With PBEsol, we obtain for the (001) surface plane of thallium nickelate (TlNiO₃) (Pnma) (7.8 Å film) (remark: doubtful) a surface energy of 0.98 J/m^2.
Calculations on a Cd substitutional on Ag in silver nitrate (AgNO₃) (R3̄c) (1 in 6) with r2SCAN+D4 (remark: doubtful: it includes the strain energy of another functional's geometry) yield an energy of substitution of -0.64 eV.
Calculations on a neutral Pd vacancy (5-fold site) in Ba₂Pd₃Ga₄Sn (C222) (30-atom cell) with HISS yield a density of states N(E) averaged over approximately EF ± 0.4 eV of 0.400 states/eV per atom.
With HSE06, we obtain for a neutral La-on-Ac antisite in Cs₂AcLaS₄ (P2/m) (32-atom cell) a calculated widest gap in the density of states around EF of 3.461 eV and a calculated energy gap between occupied and unoccupied states of 3.461 eV.
Calculations on Mn substituting for Fe in Ba3NbFe2O9 (P-3m1) (1 in 4) with r²SCAN yield a density of states N(E) averaged over approximately EF ± 0.4 eV of 0.092 states/eV per atom, a spin polarisation of the electronic states near the Fermi level of 27.90 %, a total magnetization of the cell of 17 μ_B and a maximum local spin moment of 3.963 μ_B.
With HSE06, we obtain for a (001) film of IrNiO4 (about 10 Å thick (on the ordered crystal's own axes), with S for the outermost O) (remark: doubtful: the cells may be in different spin or electronic states, so their differences needn't come from the stated change) an IP of 6.15 eV.
Calculations on a (100)-oriented Sr₃Al₂SnGe surface (Imm2) (8.7 Å film) with HSE06 yield a calculated energy band gap of 0.00 eV.
Calculations on InGaS₃ (Cmc2₁) with r2SCAN+D3(BJ) yield a heat of formation of -0.86 eV atom⁻¹.
Calculations on a (001)-oriented KInS surface (Cmcm) (15.0 Å film) with LDA yield a calculated energy band gap of 0.81 eV.
With r2SCAN+D3(BJ), we obtain for a neutral Ca vacancy in CaCu₄Si₃ (P4/mmm) (32-atom cell, from the pure elements) an E_form of 4.16 eV.
Calculations on a (100)-oriented LiBaGaP₂ surface (C2/m) (16.2 Å film) with PBEsol yield a surface energy of 0.94 J/m^2.
Calculations on Sn₃Ge₄ (P1̄) with r2SCAN+SOC yield a density of states N(E) averaged over approximately EF ± 0.4 eV of 0.052 states/eV per atom.